formula	symmetry	theory	energy of formation [eV/atom]
ScTiPdPt	#216	DFT-r2SCAN	-0.87
TiV2Si2	P4/mbm	DFT-r2SCAN	-0.65
LaGe	Cmcm	DFT-r2SCAN	-0.93
LaEu3Al8	R3m	DFT-r2SCAN	-0.47